DFT results

trigonal NiSn2Te3 [P3] was studied in r2SCAN+rVV10, where its theoretical density equals 6.78 g/cc, its ΔE vs. competing phases equals 76 meV/atom, its E_coh per atom equals 3.43 eV per atom and its Fermi-level density of states equals 0.28 per eV per atom.

cubic FrAu [Pm-3m] was studied in DFT-r2SCAN, where its volume per atom equals 40.9 Å³/atom.

Within DFT-r2SCAN, monoclinic Ca2MnRuO6 [P2_1/c] is found to have a volume per atom of 10.9 Å³/atom.

monoclinic Bi2Ni2S5 [C2/m] was studied in DFT-r2SCAN, where its volume per atom equals 20.4 Å³/atom.

monoclinic BiScIrO6 [P2] was studied in r2SCAN+rVV10, where its volume per atom equals 12.5 Å³/atom.

Within r2SCAN+rVV10, monoclinic CPN3 [C2] is found to have a magnetization M of 0.00 μB per atom.

orthorhombic Ta10Si3 [Fmmm] (nonmagnetic calculation) was studied in r2SCAN+rVV10, where its heat of formation equals -0.36 eV per atom.

TlAgF4 [C2/c] was studied in DFT-HSE06, where its computed bandgap equals 1.26 eV.

Within r2SCAN+U, tetragonal ZnCoMn2O4 [I-42m] is found to have a heat of formation of -1.70 eV per atom.

Within r2SCAN+rVV10, monoclinic In2W2O5 [P2_1/c] is found to have a theoretical density of 8.62 g/cc, a ΔE vs. competing phases of 41 meV/atom, an E_coh per atom of 5.78 eV per atom and a Fermi-level density of states of 0.32 per eV per atom.

monoclinic ErZrSbO5 [P2_1/c] was studied in DFT-r2SCAN, where its volume per atom equals 13.8 Å³/atom.

Within DFT-r2SCAN, the (100) surface plane of orthorhombic LaWO3 [Pnma] is found to have a surface energy σ of 1.28 J/m2.